Calculated properties

Calculations on TaSn (Cmmm) with PBEsol yield an average volume per atom of 23 Å³/atom.
With r2SCAN, we obtain for ordered AlP0.25As0.75 (Pmm2) (uniaxial ε_[001] = -4.5%, ε_⊥ = 0) a strain energy of 17.54 meV/atom and a uniaxial stress (tension positive) of -5.657 GPa.
With PBEsol+D3(BJ), we obtain for CsRb3AuICl2 (Pm) an average volume per atom of 39 Å³/atom.
With Stillinger-Weber (force field), we obtain for cinnabar cadmium telluride a lowest zone-centre optic mode frequency (negative when imaginary) of 16.66 cm⁻¹.
With r2SCAN, we obtain for LiCaZnF6 (P312) (fixed LiSrZnF6 cell) (remark: without LO-TO splitting) a highest Γ-point phonon frequency of 423 cm⁻¹.
Calculations on hcp Cd (P63/mmc) (-1.5% uniaxial strain along [11-20]) with r2SCAN (remark: doubtful) yield a mean Fermi velocity ⟨v_F⟩ of 12.41 10⁵ m/s.
With PBEsol, we obtain for Ga2Te2S (Cc) a hole effective mass (harmonic mean over directions) of 0.371 m₀, a G_VRH of 15.79 GPa, a Hill-averaged Young's modulus of 38.73 GPa, a largest normal-mode wavenumber at the simulation cell's Brillouin-zone center of 345.3 cm⁻¹, a mixing enthalpy with respect to I41md Ga2S3 and I41md Ga2Te3 of -21.93 meV/atom and a VRH Poisson's ratio of 0.226.
With HSE06, we obtain for SrCaNi2Zn (Imm2) a lowest zone-centre optic mode frequency (negative when imaginary) of 99.21 cm⁻¹.
Calculations on LaIn4AgS8 (R3m) with LAK (remark: doubtful: it includes the strain energy of another functional's geometry) yield a ΔE_f of -1.1 eV atom⁻¹.
With HSE06, we obtain for Y2IrSi (Amm2) (uniaxial strain ∥ [001]: -1%) a lowest zone-centre optic mode frequency (negative when imaginary) of 87.70 cm⁻¹.
With vdW-DF2, we obtain for CaGeF6 (R-3m) a m_e* of 0.62 m₀.
Calculations on Hg4ZnS4Te (Imm2) with r2SCANh yield an average volume per atom of 26 Å³/atom.
With r2SCAN, we obtain for CrFe2ZnN (P4/mmm) a crystal density of 7.363 g/cm^3, a ⟨d_NN⟩ of 2.055 Å, a unit-cell parameter a of 3.806 Å, a lattice constant c of 3.785 Å and an average distance from the Cr site to its 2 nearest neighbors of 1.892 Å.
With MVS, we obtain for BaIr2Cu (R3m) a density of electronic states g(E) within roughly 0.2 eV on either side of the Fermi level of 0.931 states/eV per atom and a mean Fermi velocity ⟨v_F⟩ of 2.475 10⁵ m/s.
With SevenNet-l3i5+D3(BJ) (machine-learned potential), we obtain for SbAs3O4F4 (P1) a G_VRH of 8.49 GPa, a Hill-averaged Young's modulus of 20.83 GPa, a largest normal-mode wavenumber at the simulation cell's Brillouin-zone center of 768.6 cm⁻¹, a mixing enthalpy with respect to P21 AsOF and P21 SbOF of 6.887 meV/atom and a VRH Poisson's ratio of 0.227.
With LDA+SOC, we obtain for CaLa2GeN (P4/mmm) (remark: doubtful: it includes the strain energy of another functional's geometry) a ΔE_f of -1.0 eV atom⁻¹.